compound & symmetry & system & theory & result \\
\hline
HfFe$_{6}$Ga$_{6}$ & Immm, #71 & neutral Hf-on-Fe antisite defect (HfFe) (site 2 of 2), 26-atom cell & DFT (r2SCAN) & density of states within about 0.4 eV of the Fermi energy 0.426 states/eV per atom; spin polarisation near the Fermi level -5.14 %; net magnetic moment of the simulation cell (spin only) 23.48 μ_B; maximum site-projected spin moment 2.563 μ_B \\
Nb$_{2}$MoGa$_{2}$ & P4/mbm, #127 & neutral interstitial H (H$_{\mathrm{i}}$), 30-atom cell, from the pure elements & r2SCAN+D3(BJ)-ATM & formation enthalpy -0.40 eV \\